Computed values

Crystal & Space group & System & Functional & Remark & Result \\
\hline
scandium indium nitride (Sc$_{2}$InN$_{3}$) & No. 129 & (100) face, 6.4 Å film & HSE06 & - & calculated E$_{g}$^dir 0.819 eV \\
intermetallic Ta$_{10}$W$_{8}$CoRu & No. 139 & - & vdW-DF2 & doubtful: it includes the strain energy of another functional's geometry & ΔH$_{f}$ -0.07 eV/atom \\
niobium tungsten molybdenum sulfide (NbW$_{2}$MoS$_{8}$) & No. 25 & Bi-on-W substitution (site 2 of 2), 1 in 4 & rev-vdW-DF2 & - & unit cell dimension a 3.318 Å; b 12.01 Å; unit-cell edge length c 5.751 Å; mean dopant–neighbour distance over the 6 closest atoms 2.653 Å; relative change in volume per atom 5.327 % \\
CsCl-type CoTi & - & - & LDA (VWN) & - & N(E) within ~0.4 eV of E$_{F}$ 1.337 states/eV per atom; spin polarisation near the Fermi level 2.34 %; highest spin moment of any atom 0.301 μB \\